Q: What does r2SCAN give for N on O's site in amorphous InGaZnO4 (cooled at 3 K/ps) (at an O site originally bonded to Ga at 1.84 Å, In at 2.06 Å, In at 2.12 Å) (remark: a learned potential made the glass; not checked against measurements, and a related check on crystals missed; a single hole may be bound too weakly; one site in one model)?
A: The (+1/0) defect level below the bottom of the conduction band is 0.94 eV, the (0/-1) defect level below the bottom of the conduction band is 0.56 eV, the (+1/0) defect level above the top of the valence band is 0.61 eV and the (0/-1) defect level above the top of the valence band is 0.99 eV.